DFT results

Rb3ZnBr5 (space group Pnma) by r2SCAN+rVV10 shifted to the HSE06 gap => photon energy at which the direct absorption coefficient reaches 1 μm⁻¹ 5.08 eV, calculated absorption onset relative to the band gap 0.11 eV, photon energy at which the direct absorption coefficient reaches 10 μm⁻¹ 5.91 eV, direct absorption coefficient at 589 nm 0.00 per μm, ideal solar cell efficiency for a 0.5 μm thick absorber with direct absorption only 0.0 %
Ba3Cu2Fe2O5Se2 (space group I4/mmm) by r²SCAN => electron effective mass m* 19.00 m₀
BaAuZnGe2 (space group I-4m2) by r²SCAN => E_f -0.49 eV per atom
Sr2GaGe3 (space group Cm) by r²SCAN => plasma frequency 3.20 eV, v_F,rms 5.51 ×10⁵ m/s, ρ_0 × λ 27.4 ×10⁻¹⁶ Ω m², ħω_p,min 2.76 eV, maximum plasma frequency 3.57 eV, figure of merit ρλ along the optimal transport axis 23.2 ×10⁻¹⁶ Ω m²
K2CaUSe4 (space group P2/m) by r2SCAN+rVV10 shifted to the HSE06 gap => n(0) 2.13, high-frequency relative permittivity 4.54, RI at 589 nm 2.23, zero-frequency electronic birefringence Δn(0) 0.147, birefringence Δn at 589 nm 0.210, photon energy at which the direct absorption coefficient reaches 1 μm⁻¹ 2.81 eV
Tb2GeNbN5 (space group Cmc2_1) by r²SCAN => average volume per atom 12.2 Å3/atom
PrVO3 (space group P2_1/c) by r2SCAN+U shifted to the HSE06 gap => n(0) 2.21, high-frequency relative permittivity 4.90, RI at 589 nm 2.32, zero-frequency electronic birefringence Δn(0) 0.093, birefringence Δn at 589 nm 0.135, V_d 11
Hf3Mn4Si4 (space group Immm) by r²SCAN => mean Hf Bader volume 14.0 Å³, mean Mn Bader volume 12.8 Å³, mean Si Bader volume 18.2 Å³
La2Zn4GaAl3 (space group P-4m2) by r²SCAN => L* 81, CIE a* 1, CIELAB b* 1, C*_ab 1
SbPoBr (space group P3m1) by r2SCAN+rVV10 => effective hole mass parallel to the ab plane 0.31 m₀, m_h* (∥ c) 0.17 m₀
VNi3Rh (space group Cm) by r²SCAN => stiffness matrix element C11 353 GPa, stiffness matrix element C12 208 GPa, stiffness matrix element C13 153 GPa, stiffness matrix element C22 304 GPa, stiffness matrix element C23 190 GPa, stiffness matrix element C33 343 GPa
VSeI (space group I-4m2) by r2SCAN+rVV10 => effective mass of electrons in the (001) plane 16 m₀